Simulation summary

[DFT-PBEsol] Ni2GeSi [P21/m], (010) surface, 5.1 Å film: N(E) within ~0.2 eV of EF = 0.498 states/eV per atom
[DFT-r2SCAN] Cd₆SeSTe₄ [P3]: effective mass of electrons = 0.10 mₑ